formula, case, functional, remark, transition level above valence band of amorphous Al2O3 (+3/+2) [eV]
H-decorated O vacancy near the interface of amorphous Al₂O₃ on amorphous SiO₂, "2.6 Å deep in a-Al₂O₃, measured from interface 1", HSE06, one site in one model; a metastable level; the glass itself may hold the carrier; the passivant doesn't stay bonded at the defect; includes a wider rearrangement of the stack; its depth differs with its charge; this method missed its lab check, 4.60